DFT results

InN(0001) surface with hydrogen adatoms, reaction N2H4(g) + H* → N2H3* + H2(g) (exchange with a surface group; the molecule's H atom bonds to the surface group's H atom, and the rest of the molecule stays on the surface) at a surface In atom, H on 3 of every 4 surface atoms, 1.30 nm² slab cell by transition-state theory on r2SCAN+rVV10 (remark: not checked against measurements; other bonds change too) → log10 k_ads→TS (k in s⁻¹) at 400 °C 7.4, log10 k_ads→TS (k in s⁻¹) at 550 °C 8.5, log10 k_ads→TS (k in s⁻¹) at 700 °C 9.2
HfZrO4 in Pc, Co on Hf's site, polar orthorhombic phase, Hf and Zr in alternate (001) planes, charge 0, spin 5/2, about C1 symmetry, nucleus: Zr with 7 O at 2.05 to 2.29 Å, 3.65 Å from the atom with the most spin by hybrid DFT (HSE06) (remark: hardly checked against measurements for such a metal; a lower, rearranged state exists; the isotropic part lacks core polarization) → ⁹¹Zr dipolar hyperfine term T (A∥ = a_iso + 2T) -0.44 MHz
amorphous SiO2 surface carrying 4.1 × 10¹⁴ OH/cm², band of the symmetric C-H stretch of CH3 bonded to O (the lower in wavenumber of 2 such; one mode per cell) at the reacting site after the step O-H* + O-Hf(OMe)3* → (O)2Hf(OMe)2* + MeOH (earlier: Hf(OMe)4 monomer binds at O-H and loses OMe as MeOH), slab model with a cell area of 1.5 nm² by DFT-PBEsol (remark: not checked against measurements; one small patch, and a learned potential made the glass; the product may have lower forms) → integrated IR absorption intensity per cell, polarised along the surface normal 7.1 km/mol
rutile SnO2 in P4_2/mnm, tetragonal, point defect Ni(Sn), charge -1, spin 3/2, about D2h symmetry, nucleus: Sn with 6 O at 2.03 to 2.09 Å, 3.68 Å from the atom with the most spin, mean of 4 alike by PBEsol on HSE06 geometries (remark: the ground state is unsure; the isotropic part lacks core polarization) → isotropic ¹¹⁹Sn hyperfine coupling constant A_iso -15.1 MHz, ¹¹⁹Sn dipolar hyperfine coupling T (A∥ = a_iso + 2T) -1.89 MHz
Co in Fm-3m, cubic, (11 -1 1) face, non-reconstructed, misoriented from the (100) plane by LDA on rescaled PBEsol geometries (remark: not checked against measurements) → surface energy per unit area 3.30 J/m2
wurtzite-structure GaN containing 4.17 at.% lithium and 4.17 at.% tantalum relative to total cations, fully relaxed Ga44Li2Ta2N48 supercell, one special quasi-random structure by r2SCAN+rVV10 (remark: not checked against measurements) → thickness-mode electromechanical coupling coefficient kt² 2.1 %
amorphous In-Zn-O with In:Zn = 5:1, O atom (bonded to 3 In and 1 Zn; 1.63 Å from the defect) at an O vacancy holding two H (charge 0; as two H on metals; the missing O was bonded to 3 In; nearest metals In at 1.8 Å, In at 2.3 Å, In at 2.4 Å, In at 3.1 Å and In at 3.3 Å) by DFT (r2SCAN) (remark: such values missed their lab check; a learned potential made the glass) → C_Q (e²qQ/h) of ¹⁷O -2.32 MHz, quadrupolar asymmetry parameter ηQ 0.64
monoclinic ZrO2 in P2_1/c, monoclinic, Ti(Zr)–Ge(Zr) complex, charge +1, spin 1/2, about C1 symmetry, nucleus: O with 3 Zr at 2.06 to 2.16 Å, 2.78 Å from the atom with the most spin by hybrid DFT (HSE06) (remark: a lower, rearranged state exists) → p contribution to the site's PAW-sphere spin magnetisation 0.024 electrons
the gas-phase dissociative ionization e⁻ + Si(NMe2)(OMe)2 → Si(OMe)2 + NMe2⁺ (rearranged) + 2 e⁻ by ωB97M-V//ωB97X-D3(BJ) (remark: not checked against measurements) → thermochemical threshold at 0 K 7.52 eV
RuAl in Pm-3m, antisite disorder, long-range order parameter 0.00, where 1 is ordered and 0 random, begun with parallel moments by DFT-PBEsol (remark: a cell changed shape, which a film might not allow; it may no longer have this structure; relaxed without spin) → site-averaged absolute magnetic moment 0.00 μB, maximum magnitude of the on-site magnetic moment 0.01 μB
solid Al(hfac)(Me)2, molecular crystal, I41/a, Z = 8 per primitive cell, hypothetical packing taken from the In analogue, ordered model of a disordered structure by rev-vdW-DF2 (remark: this method missed its lab check on differences between like compounds; this functional's sublimation energies depend on the pseudopotentials) → static sublimation energy without vibrational contributions 64.8 kJ/mol, ΔH_subl at 298 K (est., static energy less 2RT) 59.8 kJ/mol, cohesive energy of the crystal relative to unrelaxed molecules 68.3 kJ/mol, ΔE_intra (crystal conformation → relaxed gas-phase conformation) -3.6 kJ/mol
Rh(CH2CHCH2)3 on I-precovered Rh(111) (3.8 I/nm²), periodic surface cell of 1.57 square nanometres by r2SCAN+rVV10//rev-vdW-DF2 (remark: the same calculation in rev-vdW-DF2 missed its lab check on clean surfaces; the slab's lower magnetic state isn't used) → adsorption energy, with more negative values meaning stronger binding -1.48 eV
perovskite BaZrO3 with 2 Zr replaced by Sn in a supercell of 8 formula units, SG P4/mmm, 1 SQS cell, unstressed by DD-PBE0 on r2SCAN+rVV10 geometries (remark: not checked against measurements; its symmetry isn't settled) → theoretical band-gap energy 5.27 eV
polar orthorhombic (Pca21) Hf0.25Zr0.75O2 with Sr on 6.25% of the cation sites and compensating vacancies on 3.12% of the O sites, stress-free, one quasi-random Zr23Hf7Sr2O62 cell, single domain, axis 1 the long one and 3 along the polarization as counted from fluorite by DFT (LDA) (remark: not checked against measurements) → elastic tensor component C11 366 GPa, elastic tensor component C22 347 GPa, elastic tensor component C33 347 GPa, elastic tensor component C23 119 GPa, elastic tensor component C13 126 GPa, elastic tensor component C12 152 GPa
a shorted capacitor of polar (Pca21) HfO2 (001) between NiO2-ended LaNiO3(001) electrodes, 8 cation planes thick, cubic perovskite LaNiO3 strained to fit the film, abrupt single-domain model, polarization counted from cubic fluorite by LDA on r2SCAN+rVV10 geometries (remark: the same calculation in r2SCAN+rVV10 missed its lab check; the electrode is strained by up to 6.6%; an electrode reconstructed; sensitive to spin; a band edge is near the Fermi level in r2SCAN+rVV10, so carriers may spill into the film; includes any change in the interface's bonding) → change in electron barrier height on polarisation reversal (pointing away from the electrode minus towards it) 0.00 eV
bare GaAs(110), etch step *AsH2 + *AsH → *As + AsH3(g) (AsH3 forming from AsH2 and a neighbouring AsH; once the site has reacted with 3 HCl), 1.35 nm² cell by r2SCAN+rVV10 (remark: its k-points omit Γ, so the gap may be too wide; the product's form varies between like surfaces) → theoretical gap between the highest occupied and lowest unoccupied levels of the thin slab, surface states included, after the step and loss of any gaseous product 1.67 eV
bare (110)-oriented tungsten surface, C atom (in C8H24N4Ta; bonded to 3 H and N; one of 8 alike) of the adsorbed product of the step Ta(NMe2)5 → Ta(NMe2)4* + NMe2*, surface coverage 0.88 nm⁻² by r2SCAN ΔSCF on r2SCAN+rVV10 geometries (remark: its lab check passed, but had no case like this; the product may have lower forms) → C 1s core-level binding energy (CLBE, Fermi-level reference, aligned to one measured peak) 285.75 eV
dimerized Si(100) slab (2×1 reconstruction, one terminal H per dimer atom), band of the antisymmetric C-H stretch of CH2 bonded to two C (one mode per cell) at the reacting site after the step Si-H* + Ru(EtCp)(dmpd) → Si-Ru(EtCp)* + Hdmpd (dmpd = 2,4-dimethylpentadienyl), slab model with a cell area of 1.2 nm² by r2SCAN+rVV10 (remark: the product may have lower forms) → harmonic vibrational frequency 3022 cm-1, Morse-estimated fundamental ν01 2888 cm-1, harmonic band position after H → D exchange 2236 cm-1
ZrN in Fm-3m, cubic, Cl replacing N at the metal-centered coherent twin boundary (cations on the twin plane), (111), by RPBE on r2SCAN geometries (remark: not checked against measurements; the reference site may not be converged) → segregation energy at the site closest to the fault plane (negative = bound) -0.089 eV
surface step MoF6* + B* → MoF5* + BF* on an Mo(110) slab carrying 23.2 preadsorbed B atoms per nm², periodic surface cell of 1.12 square nanometres by rev-vdW-DF2 (remark: this method puts whole depositions too far uphill; a ligand has nearly left the adsorbed molecule) → reaction energy at infinite separation of the adsorbed species -1.64 eV
Mn substituting for Co at the B20 CoSi(001)/O-terminated α-quartz SiO2(0001) coincidence interface, substitutional at the Co site under greatest compression, 1.54 nm² per solute, 8:7 supercell matching, rotation 0°, in-plane strain in SiO2 of 2.9% and 1.8% by DFT (r2SCAN) (remark: not checked against measurements; an idealized interface, with no sites tried inside the SiO2; the partner has distorted; r2SCAN probably overstates its magnetism; the host has moments that may be an artifact; the interface was relaxed in a higher electronic state) → ΔE_seg from a substitutional site in bulk CoSi (negative = attractive) -0.22 eV
O vacancy near the amorphous SiO2/amorphous InGaZnO4 interface, site in the amorphous SiO2 film, 5.6 Å off interface 1, CN = 2 (Si) by DFT (r2SCAN) (remark: one site in one model; one charge is only metastable; a lower state of another sort isn't counted; not converged with the cell's size; the same calculation in HSE06 missed its lab check) → (+2/+1) charge transition level above the a-InGaZnO4 VBM 2.42 eV
O2(ads) → 2 O(ads) on Ir(111) with 7.8 preadsorbed Cl atoms per nm², periodic surface cell of 1.03 square nanometres by rev-vdW-DF2 (remark: the layer rearranges into a higher form than its reference, and a lower one may exist; the search may have missed a lower arrangement of the layer) → O–O separation in the transition state of the bond undergoing scission 1.71 Å, imaginary frequency of the transition state (magnitude, rigid slab) 370 cm-1, transition-state net Bader charge of the adsorbate -0.84 e, zero-point vibrational energy correction to the forward reaction barrier -0.03 eV
ZrSi2 in Cmcm, orthorhombic, point defect Cu(Si), most favorable crystallographically distinct site by PBEsol on r2SCAN geometries (remark: not checked against measurements) → solution energy of Cu relative to bulk Cu and bulk Si 0.29 eV